Relaxed structures from a DFT study of H2 adsorbed on Mo(321) precovered with 1.8 C6H6 per nm²

They can include metastable forms and reference structures, such as a clean host or a free molecule. Learned potentials proposed many of the starting structures, and made any amorphous part.

A slab (C18H20Mo99), relaxed in rev-vdW-DF2 with the first 45 atoms held:
137
Lattice="13.6343 0 0 -5.9991 12.2436 0 0 0 25" pbc="T T F"
Mo 0 0 6
Mo 2.363 1.36 6
Mo 4.727 2.721 6
Mo 7.09 4.081 6
Mo 9.453 5.442 6
Mo -1.818 6.802 6
Mo 0.545 8.162 6
Mo 2.909 9.523 6
Mo 5.272 10.883 6
Mo 9.271 0.291 6.841
Mo 11.635 1.652 6.841
Mo 0.364 3.012 6.841
Mo 2.727 4.373 6.841
Mo 5.09 5.733 6.841
Mo 7.453 7.093 6.841
Mo -3.818 8.454 6.841
Mo -1.454 9.814 6.841
Mo 0.909 11.175 6.841
Mo 4.908 0.583 7.683
Mo 7.272 1.943 7.683
Mo 9.635 3.304 7.683
Mo -1.636 4.664 7.683
Mo 0.727 6.025 7.683
Mo 3.09 7.385 7.683
Mo 5.454 8.745 7.683
Mo 7.817 10.106 7.683
Mo -3.454 11.466 7.683
Mo 0.545 0.875 8.525
Mo 2.909 2.235 8.525
Mo 5.272 3.595 8.525
Mo 7.635 4.956 8.525
Mo 9.998 6.316 8.525
Mo -1.272 7.677 8.525
Mo 1.091 9.037 8.525
Mo 3.454 10.397 8.525
Mo 5.817 11.758 8.525
Mo 9.817 1.166 9.366
Mo 12.18 2.526 9.366
Mo 0.909 3.887 9.366
Mo 3.272 5.247 9.366
Mo 5.636 6.608 9.366
Mo 7.999 7.968 9.366
Mo -3.272 9.328 9.366
Mo -0.909 10.689 9.366
Mo 1.454 12.049 9.366
Mo 3.09 0.114 10.226
Mo 5.455 1.474 10.218
Mo 7.819 2.837 10.214
Mo 10.174 4.194 10.229
Mo -1.092 5.555 10.213
Mo 1.275 6.915 10.207
Mo 3.634 8.275 10.223
Mo 5.999 9.635 10.213
Mo -5.27 10.999 10.206
Mo 1.114 1.774 11.035
Mo 3.47 3.133 11.044
Mo 8.195 5.855 11.047
Mo -3.071 7.213 11.036
Mo 1.66 9.934 11.037
Mo 4.017 11.294 11.04
Mo 12.378 0.413 11.086
Mo 5.826 4.484 11.063
Mo -0.708 8.573 11.085
Mo 8.019 0.69 11.867
Mo 10.374 2.063 11.918
Mo -0.899 3.419 11.873
Mo 1.476 4.773 11.87
Mo 3.835 6.151 11.929
Mo 6.191 7.505 11.877
Mo 8.567 8.851 11.872
Mo -2.719 10.223 11.926
Mo -0.351 11.577 11.875
Mo 3.691 0.958 12.761
Mo 5.995 2.34 12.76
Mo 8.384 3.744 12.781
Mo 10.782 5.042 12.764
Mo -0.539 6.425 12.77
Mo 1.846 7.824 12.768
Mo 4.233 9.13 12.762
Mo 6.55 10.504 12.768
Mo -4.706 11.905 12.767
Mo 12.899 1.284 13.457
Mo 1.629 2.692 13.523
Mo 6.353 5.358 13.501
Mo 8.752 6.81 13.525
Mo -0.185 9.444 13.46
Mo 2.184 10.858 13.535
Mo 3.969 3.92 13.638
Mo -2.55 8.006 13.622
Mo 4.524 12.086 13.62
Mo 8.486 1.686 14.243
Mo 6.232 0.135 14.32
Mo 10.983 2.867 14.255
Mo -0.319 4.215 14.323
Mo 1.946 5.759 14.253
Mo 4.416 6.984 14.267
Mo 6.761 8.304 14.319
Mo -4.612 9.864 14.252
Mo -2.11 11.03 14.252
H 7.184 4.504 14.998
H 6.523 4.982 15.348
C 2.795 2.877 15.632
C 9.946 7.052 15.634
C 3.385 11.126 15.639
H 3.058 1.832 15.823
C 1.368 3.226 15.847
C 8.502 7.357 15.839
C 3.852 3.845 15.86
H 10.242 6.021 15.851
C -2.668 8.062 15.853
H 3.677 10.094 15.854
C 1.942 11.437 15.85
C 4.409 12.131 15.854
C 9.989 1.272 16.089
C 3.473 5.232 16.109
C -3.098 9.444 16.091
C 7.598 0.586 16.227
H 4.82 3.486 16.222
C 1.057 4.628 16.217
H -1.694 7.743 16.235
C 8.151 8.743 16.228
H 5.386 11.807 16.227
H 7.948 6.558 16.343
H 0.791 2.443 16.35
H 1.393 10.642 16.366
C 8.634 1.56 16.461
H 10.772 1.969 16.462
C 2.127 5.57 16.458
H 4.272 5.911 16.468
C -4.454 9.722 16.468
H -2.32 10.145 16.465
H 6.65 0.753 16.767
H 0.123 4.816 16.774
H 7.201 8.901 16.767
H 8.388 2.511 16.94
H -4.706 10.672 16.943
H 1.915 6.521 16.952

A slab (C18H20Mo99), relaxed in rev-vdW-DF2 with the first 45 atoms held:
137
Lattice="13.6343 0 0 -5.9991 12.2436 0 0 0 25" pbc="T T F"
Mo 0 0 6
Mo 2.363 1.36 6
Mo 4.727 2.721 6
Mo 7.09 4.081 6
Mo 9.453 5.442 6
Mo -1.818 6.802 6
Mo 0.545 8.162 6
Mo 2.909 9.523 6
Mo 5.272 10.883 6
Mo 9.271 0.291 6.841
Mo 11.635 1.652 6.841
Mo 0.364 3.012 6.841
Mo 2.727 4.373 6.841
Mo 5.09 5.733 6.841
Mo 7.453 7.093 6.841
Mo -3.818 8.454 6.841
Mo -1.454 9.814 6.841
Mo 0.909 11.175 6.841
Mo 4.908 0.583 7.683
Mo 7.272 1.943 7.683
Mo 9.635 3.304 7.683
Mo -1.636 4.664 7.683
Mo 0.727 6.025 7.683
Mo 3.09 7.385 7.683
Mo 5.454 8.745 7.683
Mo 7.817 10.106 7.683
Mo -3.454 11.466 7.683
Mo 0.545 0.875 8.525
Mo 2.909 2.235 8.525
Mo 5.272 3.595 8.525
Mo 7.635 4.956 8.525
Mo 9.998 6.316 8.525
Mo -1.272 7.677 8.525
Mo 1.091 9.037 8.525
Mo 3.454 10.397 8.525
Mo 5.817 11.758 8.525
Mo 9.817 1.166 9.366
Mo 12.18 2.526 9.366
Mo 0.909 3.887 9.366
Mo 3.272 5.247 9.366
Mo 5.636 6.608 9.366
Mo 7.999 7.968 9.366
Mo -3.272 9.328 9.366
Mo -0.909 10.689 9.366
Mo 1.454 12.049 9.366
Mo 3.09 0.122 10.224
Mo 5.459 1.472 10.215
Mo 7.819 2.839 10.212
Mo 10.175 4.191 10.225
Mo -1.098 5.559 10.212
Mo 1.272 6.909 10.217
Mo 3.632 8.276 10.223
Mo 5.999 9.639 10.213
Mo -5.269 11.002 10.208
Mo 5.834 4.49 11.039
Mo 8.192 5.855 11.044
Mo -3.072 7.213 11.037
Mo 1.659 9.93 11.035
Mo 4.015 11.294 11.04
Mo 12.379 0.417 11.09
Mo 1.119 1.787 11.061
Mo 3.468 3.145 11.082
Mo -0.713 8.573 11.088
Mo 8.016 0.689 11.865
Mo 10.368 2.063 11.911
Mo -0.881 3.418 11.886
Mo 1.459 4.797 11.872
Mo 3.824 6.164 11.918
Mo 6.188 7.499 11.87
Mo 8.563 8.85 11.87
Mo -2.72 10.222 11.926
Mo -0.354 11.57 11.874
Mo 6.007 2.323 12.744
Mo 3.683 0.949 12.758
Mo 8.377 3.745 12.779
Mo 10.763 5.051 12.752
Mo -0.543 6.446 12.773
Mo 1.834 7.805 12.783
Mo 4.226 9.132 12.753
Mo 6.548 10.499 12.768
Mo -4.714 11.89 12.767
Mo 12.887 1.261 13.451
Mo 3.997 3.981 13.525
Mo 6.333 5.346 13.503
Mo 8.748 6.812 13.521
Mo -0.188 9.447 13.458
Mo 2.179 10.855 13.537
Mo 1.641 2.635 13.598
Mo -2.561 8.002 13.64
Mo 4.513 12.088 13.62
Mo 8.483 1.683 14.246
Mo 10.94 2.88 14.243
Mo 4.404 7.027 14.241
Mo 6.229 0.126 14.322
Mo -0.411 4.274 14.274
Mo 1.969 5.66 14.287
Mo 6.747 8.298 14.312
Mo -4.61 9.855 14.253
Mo -2.115 11.034 14.254
H 7.221 4.532 14.973
H 6.503 4.94 15.339
C 3.273 3.018 15.619
C 9.919 7.034 15.645
C 3.38 11.124 15.639
H 4.186 2.414 15.671
C 2.027 2.308 15.806
C 8.478 7.346 15.839
C 1.937 11.432 15.849
H 10.207 6 15.854
C -2.69 8.037 15.869
H 3.673 10.092 15.852
C 4.403 12.129 15.857
H 2.042 1.239 16.025
C 0.836 3.065 16.017
C 3.358 4.424 15.993
C 9.98 1.269 16.098
C -3.113 9.42 16.105
C 7.589 0.581 16.227
C 8.128 8.735 16.22
H 5.379 11.805 16.23
C 0.888 4.516 16.25
H 4.332 4.811 16.307
H 7.914 6.55 16.337
H -1.717 7.714 16.251
H -0.041 2.516 16.373
C 2.192 5.142 16.419
H 1.389 10.635 16.366
C 8.624 1.556 16.465
H 10.758 1.969 16.469
C -4.47 9.708 16.467
H -2.334 10.119 16.477
H 6.642 0.745 16.768
H 0.062 4.963 16.819
H 7.178 8.897 16.757
H 8.377 2.505 16.946
H -4.719 10.656 16.949
H 2.294 6.014 17.068

A slab (C18H20Mo99), relaxed in rev-vdW-DF2 with the first 45 atoms held:
137
Lattice="13.6343 0 0 -5.9991 12.2436 0 0 0 25" pbc="T T F"
Mo 0 0 6
Mo 2.363 1.36 6
Mo 4.727 2.721 6
Mo 7.09 4.081 6
Mo 9.453 5.442 6
Mo -1.818 6.802 6
Mo 0.545 8.162 6
Mo 2.909 9.523 6
Mo 5.272 10.883 6
Mo 9.271 0.291 6.841
Mo 11.635 1.652 6.841
Mo 0.364 3.012 6.841
Mo 2.727 4.373 6.841
Mo 5.09 5.733 6.841
Mo 7.453 7.093 6.841
Mo -3.818 8.454 6.841
Mo -1.454 9.814 6.841
Mo 0.909 11.175 6.841
Mo 4.908 0.583 7.683
Mo 7.272 1.943 7.683
Mo 9.635 3.304 7.683
Mo -1.636 4.664 7.683
Mo 0.727 6.025 7.683
Mo 3.09 7.385 7.683
Mo 5.454 8.745 7.683
Mo 7.817 10.106 7.683
Mo -3.454 11.466 7.683
Mo 0.545 0.875 8.525
Mo 2.909 2.235 8.525
Mo 5.272 3.595 8.525
Mo 7.635 4.956 8.525
Mo 9.998 6.316 8.525
Mo -1.272 7.677 8.525
Mo 1.091 9.037 8.525
Mo 3.454 10.397 8.525
Mo 5.817 11.758 8.525
Mo 9.817 1.166 9.366
Mo 12.18 2.526 9.366
Mo 0.909 3.887 9.366
Mo 3.272 5.247 9.366
Mo 5.636 6.608 9.366
Mo 7.999 7.968 9.366
Mo -3.272 9.328 9.366
Mo -0.909 10.689 9.366
Mo 1.454 12.049 9.366
Mo 3.086 0.108 10.225
Mo 5.449 1.468 10.22
Mo 7.817 2.836 10.21
Mo 10.184 4.2 10.208
Mo -1.091 5.562 10.223
Mo 1.274 6.915 10.209
Mo 3.632 8.282 10.207
Mo 5.995 9.634 10.22
Mo -5.278 10.999 10.212
Mo 12.382 0.412 11.039
Mo 3.48 3.127 11.038
Mo 5.833 4.493 11.035
Mo 4.02 11.296 11.036
Mo 1.105 1.772 11.087
Mo 8.198 5.855 11.088
Mo -3.062 7.224 11.058
Mo -0.717 8.584 11.078
Mo 1.653 9.945 11.073
Mo 8.009 0.69 11.866
Mo 10.381 2.049 11.866
Mo -0.901 3.421 11.922
Mo 1.466 4.772 11.872
Mo 3.831 6.131 11.869
Mo 6.175 7.506 11.915
Mo 8.566 8.855 11.882
Mo -2.731 10.233 11.879
Mo -0.379 11.592 11.882
Mo 6.58 10.488 12.747
Mo 3.655 0.995 12.773
Mo 6.055 2.319 12.757
Mo 8.369 3.697 12.77
Mo 10.742 5.082 12.764
Mo -0.49 6.391 12.752
Mo 1.83 7.777 12.756
Mo 4.196 9.191 12.765
Mo -4.721 11.877 12.777
Mo 8.7 6.694 13.446
Mo 1.634 2.64 13.451
Mo 4.001 4.058 13.537
Mo -0.188 9.455 13.537
Mo 2.134 10.825 13.466
Mo 4.552 12.233 13.526
Mo 12.886 1.194 13.637
Mo 6.326 5.284 13.616
Mo -2.543 8.068 13.578
Mo 6.748 8.323 14.241
Mo 6.27 0.27 14.267
Mo 8.612 1.526 14.333
Mo 10.856 3.048 14.258
Mo -0.287 4.224 14.254
Mo 2.049 5.56 14.323
Mo 4.291 7.144 14.254
Mo -4.599 9.701 14.273
Mo -2.204 11.069 14.317
C 11.739 0.206 15.646
C 5.203 4.329 15.637
H 0.001 7.772 15.643
C -0.912 8.375 15.609
H 5.058 0.439 15.71
C 3.757 4.626 15.849
C -2.157 7.662 15.766
H 6.021 11.411 15.842
C 10.305 0.53 15.857
C 12.775 1.198 15.865
H 5.505 3.302 15.857
C 6.219 5.342 15.854
H -2.143 6.588 15.955
C -3.357 8.409 15.974
C -0.831 9.773 15.995
H 5.836 0.736 16.061
C -1.265 2.584 16.1
C 5.787 6.721 16.103
H 0.115 0.865 16.235
C 9.968 1.922 16.238
H 7.195 5.022 16.234
C 3.403 6.016 16.229
C -3.306 9.854 16.242
H 9.404 7.846 16.318
H 0.139 10.158 16.322
H 3.737 11.978 16.35
H 3.216 3.826 16.368
C -2.007 10.479 16.431
C 11.018 2.89 16.467
H -0.475 3.276 16.463
C 4.431 6.996 16.474
H 6.56 7.425 16.477
H 9.033 2.088 16.798
H 2.453 6.174 16.767
H -4.132 10.287 16.824
H 4.175 7.946 16.949
H 10.785 3.836 16.962
H -1.909 11.305 17.138

A slab (C18H20Mo99), relaxed in rev-vdW-DF2 with the first 45 atoms held:
137
Lattice="13.6343 0 0 -5.9991 12.2436 0 0 0 25" pbc="T T F"
Mo 0 0 6
Mo 2.363 1.36 6
Mo 4.727 2.721 6
Mo 7.09 4.081 6
Mo 9.453 5.442 6
Mo -1.818 6.802 6
Mo 0.545 8.162 6
Mo 2.909 9.523 6
Mo 5.272 10.883 6
Mo 9.271 0.291 6.841
Mo 11.635 1.652 6.841
Mo 0.364 3.012 6.841
Mo 2.727 4.373 6.841
Mo 5.09 5.733 6.841
Mo 7.453 7.093 6.841
Mo -3.818 8.454 6.841
Mo -1.454 9.814 6.841
Mo 0.909 11.175 6.841
Mo 4.908 0.583 7.683
Mo 7.272 1.943 7.683
Mo 9.635 3.304 7.683
Mo -1.636 4.664 7.683
Mo 0.727 6.025 7.683
Mo 3.09 7.385 7.683
Mo 5.454 8.745 7.683
Mo 7.817 10.106 7.683
Mo -3.454 11.466 7.683
Mo 0.545 0.875 8.525
Mo 2.909 2.235 8.525
Mo 5.272 3.595 8.525
Mo 7.635 4.956 8.525
Mo 9.998 6.316 8.525
Mo -1.272 7.677 8.525
Mo 1.091 9.037 8.525
Mo 3.454 10.397 8.525
Mo 5.817 11.758 8.525
Mo 9.817 1.166 9.366
Mo 12.18 2.526 9.366
Mo 0.909 3.887 9.366
Mo 3.272 5.247 9.366
Mo 5.636 6.608 9.366
Mo 7.999 7.968 9.366
Mo -3.272 9.328 9.366
Mo -0.909 10.689 9.366
Mo 1.454 12.049 9.366
Mo 3.09 0.114 10.214
Mo 5.454 1.475 10.208
Mo 7.815 2.835 10.224
Mo 10.18 4.195 10.213
Mo -1.09 5.556 10.208
Mo 1.271 6.916 10.225
Mo 3.636 8.275 10.213
Mo 6 9.637 10.207
Mo -5.273 10.997 10.224
Mo 12.385 0.413 11.037
Mo 1.108 1.773 11.04
Mo 5.84 4.494 11.04
Mo 8.197 5.854 11.039
Mo -0.704 8.574 11.037
Mo 1.652 9.935 11.039
Mo 3.471 3.133 11.087
Mo -3.073 7.215 11.086
Mo 4.016 11.296 11.086
Mo 8.004 0.704 11.923
Mo 10.372 2.057 11.874
Mo -0.889 3.411 11.871
Mo 1.46 4.784 11.924
Mo 3.829 6.139 11.875
Mo 6.201 7.492 11.872
Mo 8.55 8.866 11.923
Mo -2.715 10.22 11.875
Mo -0.343 11.573 11.871
Mo 3.637 0.984 12.77
Mo 6.02 2.388 12.772
Mo 8.417 3.681 12.761
Mo 10.725 5.066 12.768
Mo -0.526 6.467 12.769
Mo 1.872 7.76 12.761
Mo 4.181 9.147 12.766
Mo 6.565 10.551 12.768
Mo -4.67 11.842 12.762
Mo 12.909 1.339 13.529
Mo 3.991 4.007 13.46
Mo 6.367 5.422 13.537
Mo -2.554 8.088 13.46
Mo -0.178 9.5 13.529
Mo 4.536 12.169 13.459
Mo 1.614 2.559 13.63
Mo 8.706 6.642 13.624
Mo 2.16 10.722 13.626
Mo 6.116 0.329 14.249
Mo -0.432 4.414 14.249
Mo 6.657 8.505 14.246
Mo 8.616 1.508 14.253
Mo 10.95 2.854 14.322
Mo 2.071 5.589 14.252
Mo 4.409 6.934 14.323
Mo -4.472 9.672 14.253
Mo -2.133 11.017 14.324
C 0.458 1.578 15.637
C 7.562 5.693 15.64
C 1.018 9.734 15.634
H 0.741 0.542 15.846
C 12.654 1.901 15.847
H 1.3 8.697 15.84
C -0.42 10.057 15.848
C 1.491 2.572 15.859
H 7.853 4.662 15.86
C 6.121 6.007 15.852
C 8.587 6.699 15.855
C 2.054 10.727 15.853
C 1.084 3.958 16.095
C 8.168 8.083 16.088
C 1.646 12.113 16.086
H 2.461 2.237 16.235
C -1.314 3.296 16.223
H 9.562 6.376 16.234
C 5.778 7.4 16.226
H 3.027 10.394 16.225
C -0.752 11.452 16.225
H 8.435 0.563 16.449
H 12.095 1.108 16.357
H 5.572 5.216 16.372
H -0.979 9.265 16.357
C 6.295 0.173 16.458
C -0.268 4.261 16.461
H 1.873 4.65 16.461
C 6.815 8.373 16.461
H 8.952 8.782 16.456
H 4.657 3.068 16.725
H 11.376 3.469 16.766
H 4.829 7.568 16.763
H -1.694 11.626 16.774
H 6.063 1.123 16.941
H -0.505 5.215 16.938
H 6.569 9.329 16.93
H 4.536 3.15 17.466

A slab (C18H20Mo99), relaxed in rev-vdW-DF2 with the first 45 atoms held:
137
Lattice="13.6343 0 0 -5.9991 12.2436 0 0 0 25" pbc="T T F"
Mo 0 0 6
Mo 2.363 1.36 6
Mo 4.727 2.721 6
Mo 7.09 4.081 6
Mo 9.453 5.442 6
Mo -1.818 6.802 6
Mo 0.545 8.162 6
Mo 2.909 9.523 6
Mo 5.272 10.883 6
Mo 9.271 0.291 6.841
Mo 11.635 1.652 6.841
Mo 0.364 3.012 6.841
Mo 2.727 4.373 6.841
Mo 5.09 5.733 6.841
Mo 7.453 7.093 6.841
Mo -3.818 8.454 6.841
Mo -1.454 9.814 6.841
Mo 0.909 11.175 6.841
Mo 4.908 0.583 7.683
Mo 7.272 1.943 7.683
Mo 9.635 3.304 7.683
Mo -1.636 4.664 7.683
Mo 0.727 6.025 7.683
Mo 3.09 7.385 7.683
Mo 5.454 8.745 7.683
Mo 7.817 10.106 7.683
Mo -3.454 11.466 7.683
Mo 0.545 0.875 8.525
Mo 2.909 2.235 8.525
Mo 5.272 3.595 8.525
Mo 7.635 4.956 8.525
Mo 9.998 6.316 8.525
Mo -1.272 7.677 8.525
Mo 1.091 9.037 8.525
Mo 3.454 10.397 8.525
Mo 5.817 11.758 8.525
Mo 9.817 1.166 9.366
Mo 12.18 2.526 9.366
Mo 0.909 3.887 9.366
Mo 3.272 5.247 9.366
Mo 5.636 6.608 9.366
Mo 7.999 7.968 9.366
Mo -3.272 9.328 9.366
Mo -0.909 10.689 9.366
Mo 1.454 12.049 9.366
Mo 3.089 0.113 10.214
Mo 5.453 1.475 10.208
Mo 7.815 2.834 10.225
Mo 10.179 4.194 10.214
Mo -1.091 5.556 10.208
Mo 1.271 6.916 10.224
Mo 3.635 8.275 10.214
Mo 5.999 9.637 10.208
Mo -5.274 10.997 10.225
Mo 12.385 0.411 11.037
Mo 1.108 1.772 11.038
Mo 5.841 4.492 11.037
Mo 8.197 5.854 11.038
Mo -0.704 8.574 11.037
Mo 1.653 9.935 11.038
Mo 3.47 3.133 11.087
Mo -3.075 7.214 11.087
Mo 4.015 11.295 11.087
Mo 8.003 0.705 11.923
Mo 10.372 2.056 11.875
Mo -0.889 3.411 11.871
Mo 1.459 4.786 11.923
Mo 3.828 6.137 11.874
Mo 6.201 7.492 11.871
Mo 8.549 8.867 11.923
Mo -2.717 10.218 11.875
Mo -0.344 11.573 11.871
Mo 3.639 0.98 12.768
Mo 6.02 2.385 12.769
Mo 8.417 3.68 12.764
Mo 10.728 5.062 12.768
Mo -0.524 6.467 12.769
Mo 1.873 7.761 12.763
Mo 4.184 9.144 12.768
Mo 6.566 10.548 12.769
Mo -4.671 11.842 12.764
Mo 12.91 1.337 13.528
Mo 3.99 4.003 13.459
Mo 6.365 5.418 13.528
Mo -2.555 8.085 13.459
Mo -0.179 9.499 13.528
Mo 4.535 12.166 13.459
Mo 1.613 2.559 13.628
Mo 8.702 6.64 13.628
Mo 2.158 10.722 13.629
Mo 6.115 0.328 14.251
Mo 8.618 1.507 14.254
Mo 10.952 2.853 14.322
Mo -0.43 4.41 14.251
Mo 2.074 5.588 14.253
Mo 4.408 6.934 14.321
Mo 6.66 8.491 14.252
Mo -4.471 9.669 14.255
Mo -2.137 11.015 14.323
C 0.465 1.568 15.635
C 7.553 5.647 15.635
C 1.009 9.729 15.635
H 0.747 0.532 15.842
C 12.662 1.893 15.848
H 7.836 4.611 15.839
C 6.115 5.971 15.847
H 1.291 8.693 15.841
C -0.427 10.053 15.848
C 1.502 2.562 15.854
C 8.59 6.64 15.854
C 2.046 10.722 15.854
C 1.095 3.948 16.089
C 8.182 8.026 16.092
C 1.64 12.108 16.092
H 2.475 2.228 16.227
C -1.305 3.288 16.224
H 9.563 6.307 16.226
C 5.782 7.367 16.223
H 3.02 10.388 16.225
C -0.761 11.449 16.223
H 12.103 1.101 16.358
H 5.557 5.177 16.356
H -0.987 9.261 16.358
C 6.288 0.168 16.459
H 8.429 0.556 16.457
C -0.256 4.252 16.458
H 1.885 4.638 16.453
C 6.831 8.33 16.461
H 8.972 8.718 16.457
H 11.388 3.461 16.772
H 4.84 7.542 16.769
H -1.703 11.623 16.77
H 6.054 1.121 16.94
H -0.489 5.204 16.94
H 6.598 9.282 16.942
H 3.723 5.532 18.426
H 3.17 5.25 18.851

A slab (C18H20Mo99), relaxed in rev-vdW-DF2 with the first 45 atoms held:
137
Lattice="13.6343 0 0 -5.9991 12.2436 0 0 0 25" pbc="T T F"
Mo 0 0 6
Mo 2.363 1.36 6
Mo 4.727 2.721 6
Mo 7.09 4.081 6
Mo 9.453 5.442 6
Mo -1.818 6.802 6
Mo 0.545 8.162 6
Mo 2.909 9.523 6
Mo 5.272 10.883 6
Mo 9.271 0.291 6.841
Mo 11.635 1.652 6.841
Mo 0.364 3.012 6.841
Mo 2.727 4.373 6.841
Mo 5.09 5.733 6.841
Mo 7.453 7.093 6.841
Mo -3.818 8.454 6.841
Mo -1.454 9.814 6.841
Mo 0.909 11.175 6.841
Mo 4.908 0.583 7.683
Mo 7.272 1.943 7.683
Mo 9.635 3.304 7.683
Mo -1.636 4.664 7.683
Mo 0.727 6.025 7.683
Mo 3.09 7.385 7.683
Mo 5.454 8.745 7.683
Mo 7.817 10.106 7.683
Mo -3.454 11.466 7.683
Mo 0.545 0.875 8.525
Mo 2.909 2.235 8.525
Mo 5.272 3.595 8.525
Mo 7.635 4.956 8.525
Mo 9.998 6.316 8.525
Mo -1.272 7.677 8.525
Mo 1.091 9.037 8.525
Mo 3.454 10.397 8.525
Mo 5.817 11.758 8.525
Mo 9.817 1.166 9.366
Mo 12.18 2.526 9.366
Mo 0.909 3.887 9.366
Mo 3.272 5.247 9.366
Mo 5.636 6.608 9.366
Mo 7.999 7.968 9.366
Mo -3.272 9.328 9.366
Mo -0.909 10.689 9.366
Mo 1.454 12.049 9.366
Mo 3.09 0.113 10.214
Mo 5.453 1.475 10.208
Mo 7.815 2.835 10.224
Mo 10.18 4.194 10.213
Mo -1.091 5.557 10.208
Mo 1.27 6.916 10.225
Mo 3.635 8.276 10.214
Mo 5.999 9.638 10.208
Mo -5.274 10.997 10.225
Mo 12.385 0.412 11.038
Mo 1.108 1.773 11.04
Mo 5.84 4.494 11.038
Mo 8.198 5.854 11.039
Mo -0.704 8.575 11.037
Mo 1.653 9.935 11.04
Mo 3.47 3.134 11.087
Mo -3.074 7.215 11.087
Mo 4.016 11.296 11.087
Mo 8.003 0.705 11.922
Mo 10.372 2.056 11.875
Mo -0.889 3.412 11.872
Mo 1.458 4.786 11.922
Mo 3.828 6.137 11.875
Mo 6.201 7.493 11.872
Mo 8.548 8.867 11.922
Mo -2.717 10.218 11.874
Mo -0.344 11.574 11.872
Mo 3.639 0.982 12.769
Mo 6.02 2.386 12.77
Mo 8.417 3.68 12.763
Mo 10.729 5.063 12.769
Mo -0.525 6.467 12.77
Mo 1.873 7.761 12.763
Mo 4.184 9.144 12.77
Mo 6.565 10.548 12.771
Mo -4.672 11.842 12.763
Mo 12.91 1.34 13.53
Mo 3.989 4.006 13.459
Mo 6.367 5.421 13.529
Mo -2.556 8.087 13.459
Mo -0.178 9.502 13.529
Mo 4.534 12.169 13.459
Mo 1.612 2.562 13.628
Mo 8.702 6.643 13.626
Mo 2.157 10.724 13.627
Mo 6.114 0.331 14.252
Mo 8.617 1.512 14.253
Mo 10.951 2.856 14.323
Mo -0.431 4.414 14.253
Mo 2.073 5.593 14.253
Mo 4.408 6.936 14.324
Mo 6.66 8.495 14.253
Mo -4.472 9.674 14.254
Mo -2.137 11.017 14.323
C 0.466 1.577 15.639
C 7.558 5.658 15.639
C 1.012 9.737 15.637
H 0.752 0.542 15.846
C 12.661 1.895 15.848
H 7.845 4.623 15.845
C 6.119 5.976 15.847
H 1.297 8.702 15.844
C -0.427 10.056 15.848
C 1.497 2.574 15.858
C 8.588 6.656 15.858
C 2.043 10.734 15.857
C 1.084 3.96 16.093
C 8.174 8.041 16.094
C 1.631 12.119 16.094
H 2.472 2.246 16.231
C -1.311 3.289 16.227
H 9.564 6.327 16.228
C 5.78 7.369 16.227
H 3.018 10.404 16.229
C -0.765 11.45 16.226
H 12.103 1.1 16.354
H 5.561 5.181 16.355
H -0.985 9.261 16.355
C 6.278 0.173 16.464
H 8.417 0.569 16.461
C -0.269 4.256 16.465
H 1.87 4.653 16.46
C 6.822 8.337 16.466
H 8.961 8.735 16.461
H 11.378 3.458 16.771
H 4.835 7.537 16.771
H -1.709 11.619 16.771
H 6.04 1.124 16.946
H -0.508 5.208 16.945
H 6.582 9.288 16.948
H 10.683 6.018 18.829
H -2.417 5.504 18.95
